First-principles data

Task: estimate the DFT-HSE06 result for Au2AgAl (Immm).
Answer: E_f -0.21 eV/atom

Task: estimate the r²SCAN+SOC result for Cu3Si2 (R-3m).
Answer: E_f 0.12 eV/atom

Task: estimate the DFT-HSE06 result for Sr3BrCl5 (Amm2) (remark: doubtful: it includes the strain energy of another functional's geometry).
Answer: E_f -2.56 eV/atom

Q: What does DFT-r2SCAN give for Pd5GeP (P4/mmm)?
A: The E_f is -0.46 eV/atom.

Task: estimate the DFT-PBEsol result for In2Ga4AlN7 (Imm2) (remark: doubtful: two programs disagree under PBEsol).
Answer: E_f -0.50 eV/atom

Task: estimate the AM05 result for K2CaSn2S4 (C2/m).
Answer: E_f -1.17 eV/atom

Q: What does DFT-HSE06 give for HfZr2MoN4 (Pmmm) (remark: doubtful: it includes the strain energy of another functional's geometry)?
A: The E_f is -1.48 eV/atom.

Task: estimate the DFT-HSE06 result for Rb2Mg2SbBi (P4mm).
Answer: E_f -0.62 eV/atom

Q: What does rVV10 give for ordered SiS0.5Se1.5 (Cm)?
A: The E_f is -0.43 eV/atom.

Q: What does DFT-HSE06 give for Sr2IrPtIn4 (Amm2)?
A: The E_f is -0.63 eV/atom.

Q: What does SevenNet-l3i5 (machine-learned potential) give for AuInSb (P3m1)?
A: The E_f is -0.12 eV/atom.

Q: What does DFT-r2SCAN give for LuScNb2O8 (Cm)?
A: The E_f is -3.34 eV/atom.

Task: estimate the SCAN+rVV10 result for CsSnCl3 (I4/mcm).
Answer: E_f -1.66 eV/atom

Q: What does DFT-PBEsol give for Fe2P-type Pt2Ge (P-62m)?
A: The E_f is -0.38 eV/atom.

Task: estimate the mBEEF result for AgCuCdSiTe4 (I-4).
Answer: E_f -0.25 eV/atom

Q: What does DFT (LDA) give for LiBaTlSb2 (I-4m2)?
A: The E_f is -0.62 eV/atom.